Within r²SCAN with HSE06 band edges, the TaNi2/GaP(001) metal-semiconductor junction (remark: this method failed its lab check) is found to have a φBn of 1.12 eV and a φBp of 1.11 eV.